{"compound": "Cd3Zn3S4Se2", "space_group": "C2/m", "method": "N12-SX", "calculated minimum direct band gap [eV]": 1.051}
{"compound": "chalcopyrite CdSiAs2", "system": "(100) in-plane biaxial strain of -2.25%, no out-of-plane cell relaxation", "measured": "unstrained CdSiAs2 (chalcopyrite, I-42d): band gap = 1.55 eV (at Γ)", "method": "DFT-HSE06", "calculated minimum direct band gap [eV]": 1.670, "reciprocal of the direction-averaged inverse hole effective mass [mₑ]": 0.197, "strain energy Es [meV/atom]": 13.00, "half-trace of the in-plane stress tensor (compression negative) [GPa]": -3.838}
{"compound": "C14H16P2S6", "space_group": "P-1", "system": "at 4 GPa", "method": "r²SCAN+D3(BJ)", "remark": "doubtful", "calculated minimum direct band gap [eV]": 0.492}
{"compound": "C6H6N2O5", "space_group": "P21/c", "system": "at 1 GPa", "method": "r²SCAN+rVV10", "calculated minimum direct band gap [eV]": 2.808}